DFT results

When SbInF6 in R-3 is calculated with DFT (r2SCAN), the formation energy is -2.5 eV per atom.
We ran SCAN+rVV10 on ordered ZrTa₀.₅Nb₂.₅S₆ in P1, #1 and found that its mean electron effective mass is 0.52 electron masses.
When VGeAs in I4mm, #107 (at the lattice parameters of NbGeAs) is calculated with r2SCAN+SOC, the density of states within about 0.2 eV of the Fermi level is 0.600 states/eV per atom and the mean Fermi velocity is 3.020 10⁵ m/s.
When Nb2VAu in Ama2 (on the lattice of Nb2VRh) is calculated with DFT (PBEsol), the density of states within about 0.2 eV of the Fermi level is 1.242 states/eV per atom, the spin polarisation near the Fermi level is 12.10 % and the largest spin moment on one atom is 0.618 μB.
We ran MVS on RbSnSb in R3m and found that its mean electron effective mass is 0.31 electron masses.
We ran PET-OMat-S (machine-learned potential) on Sn₂CGe in P6₃mc, #186 (biaxially strained by -3.6% in the (101̄0) plane, cell otherwise fixed) and found that its lowest optical phonon at the zone centre (negative if imaginary) is 37.53 cm⁻¹.
When MoHfCN in P31m, #157 is calculated with DFT (PBEsol), the lowest optical phonon at the zone centre (negative if imaginary) is 116.9 cm⁻¹, the resistivity from phonons at 300 K (in the basal plane) is 114.0 μΩ cm, the resistivity from phonons at 300 K (along c) is 92.73 μΩ cm, the electron-phonon coupling constant λ is 0.912 and the electrons' mean free path at 300 K is 1.982 nm.
When Rh₃Pd in P6̄m2, #187 is calculated with rSCAN (remark: doubtful: it includes the strain energy of another functional's geometry), the formation energy is 0.1 eV per atom.